aluminum phosphide (AlP) in F4̄3m, No. 216, fully relaxed (111)[11̄0] shear deformation
functional: DFT (r2SCAN)
remark: on a k-mesh that may miss the band edges
calculated E_gap (shear strain = 0%): 1.92 eV
calculated E_gap (shear strain = 1.4%): 1.84 eV
calculated E_gap (shear strain = 3.5%): 1.72 eV
calculated E_gap (shear strain = 7%): 1.51 eV
calculated E_gap (shear strain = 10.5%): 1.28 eV
calculated E_gap (shear strain = 14%): 1.04 eV

zinc telluride (ZnTe) in F4̄3m, No. 216, fully relaxed (111)[11̄0] shear deformation
functional: DFT (r2SCAN)
remark: on a k-mesh that may miss the band edges
calculated E_gap (shear strain = 0%): 1.78 eV
calculated E_gap (shear strain = 1.4%): 1.74 eV
calculated E_gap (shear strain = 3.5%): 1.70 eV
calculated E_gap (shear strain = 7%): 1.61 eV
calculated E_gap (shear strain = 10.5%): 1.52 eV
calculated E_gap (shear strain = 14%): 1.45 eV

zinc oxide (ZnO) in P6₃mc, No. 186, wurtzite, uniaxial compression along [0001], all other stress components relaxed
functional: DFT (r2SCAN)
remark: on a k-mesh that may miss the band edges
calculated energy gap Eg when compressively strained by 0%: 1.23 eV
calculated energy gap Eg when compressively strained by 0.8%: 1.25 eV
calculated energy gap Eg when compressively strained by 2%: 1.27 eV
calculated energy gap Eg when compressively strained by 4%: 1.30 eV
calculated energy gap Eg when compressively strained by 6%: 1.34 eV
calculated energy gap Eg when compressively strained by 8%: 1.37 eV

aluminum nitride (AlN) in P6₃mc, No. 186, (101̄0) cleavage with Ni occupying interstitial sites on the fracture plane, wurtzite phase, Ni areal density 1.62 nm⁻², i.e. 1 per 4 in-plane primitive cells, no net charge, cleavage between atomic layers separated by 1.79 Å, mixed Al/N termination on each side
functional: DFT (r2SCAN)
remark: on a k-mesh that may miss the band edges
calculated Eg in the large-separation limit of rigid cleavage: 1.13 eV